- CuNbTe2 (space group P2_1/m): r2SCAN ΔEf -0.4 eV/atom
- NbHfPbBaO6 (space group P4/nmm): vdW-DF3-opt1 (remark: doubtful: it includes the strain energy of another functional's geometry) configurational energy (F-43m ordering taken as zero) 3.871 meV per atom
- W4Se3Te5 (space group Cm): r2SCAN+rVV10 average W-site bond length (6 nearest neighbors) 2.656 Å
- In4AgCuAu2Te8 (space group Amm2), under biaxial strain of +1% in the (001) plane: N12 strain-induced change in total energy 0.830 meV per atom, ⟨σ∥⟩ (tension positive) 0.457 GPa
- C2MgN2Se2 (space group P2_1/c): r2SCAN+D3(BJ) directional harmonic mean hole mass ⟨1/mh*⟩⁻¹ 1.372 m0
- Zn7MgO8 (space group Cm), under biaxial strain of +0.8% in the (100) plane: vdW-DF-C09 directional harmonic mean hole mass ⟨1/mh*⟩⁻¹ 0.612 m0
- Cs3VTe4 (space group I-43m): PET-OMAD-S (machine-learned potential) ΔEf -0.7 eV/atom
- Au2Ag6As (space group Immm), on the lattice of Au2Ag6Sb: PBEsol bulk modulus K 98 GPa
- PdZr3Si3 (space group C2/m), under biaxial strain of +3% in the (001) plane: PET-OMAD-S (machine-learned potential) atomic volume 18 Å3/atom
- AlPd3PtIr3 (space group C2/c): r2SCAN bulk modulus K 258 GPa
- Ga2AuAgSm (space group P4/nmm): rVV10+U D(E) averaged from about 0.2 eV below to about 0.2 eV above EF 0.518 states/eV per atom, spin polarisation of the electronic states near the Fermi level -1.83 %, largest on-site spin moment 5.941 μB
- LiO2Br (space group Cmcm): MACE-MPA-0+D3(BJ) (machine-learned potential) arithmetic mean of the Voigt and Reuss shear moduli 15.65 GPa, Young's modulus E in the Hill approximation 39.70 GPa, Poisson's ratio (Hill) 0.268
- TiRbBr3 (space group P6_3/mmc): PET-OMat-S (machine-learned potential) atomic volume 32 Å3/atom
- Mg7Se5Te2 (space group R3m): PET-OMAD-S (machine-learned potential) elastic tensor component C44 10.56 GPa, Poisson's ratio (Hill) 0.371, longitudinal wave velocity of the polycrystalline aggregate 4.082 km s⁻¹, polycrystalline shear wave velocity 1.848 km s⁻¹, Debye temperature derived from elastic moduli 204.1 K
- AlRhIrMg (space group F-43m), under biaxial strain of +2% in the (001) plane: r2SCAN D(E) averaged from about 0.2 eV below to about 0.2 eV above EF 0.253 states/eV per atom, average band velocity magnitude at EF 9.716 10⁵ m/s, strain-induced change in total energy 12.05 meV per atom, ⟨σ∥⟩ (tension positive) 6.903 GPa
- hexagonal tungstic oxide (space group P6/mmm), [1-100], [0001] shear strain component = +1.12%: r2SCAN (remark: doubtful) directional harmonic mean hole mass ⟨1/mh*⟩⁻¹ 1.839 m0